Calculated properties

We ran PET-OMat-S (machine-learned potential) on a neutral vacancy on the Y sublattice (next to 4 Bi and 2 Sb) in Y4SbBi3 in P2/c, #13 (32-atom supercell, referenced to the pure elements) and found that its formation energy is 3.72 eV. We ran PBEsol on a neutral vacancy on the S sublattice (site 2 of 2) in La4GeAsS2 in P2/m, #10 (32-atom supercell, referenced to the pure elements) and found that its formation energy is 4.76 eV. When neutral antisite As on the Al sublattice (site 1 of 7) in Al7P3As4 in R3m, #160 (42-atom supercell, referenced to the pure elements) is calculated with SevenNet-0+D3(BJ) (machine-learned potential), the formation energy is 1.46 eV. We ran r2SCAN-L on a neutral vacancy on the O sublattice (next to 2 Ni and 2 Zn) in Zn2NiO4 in Imma, #74 (28-atom supercell, referenced to the pure elements) (remark: doubtful: it includes the strain energy of another functional's geometry) and found that its formation energy is 1.82 eV.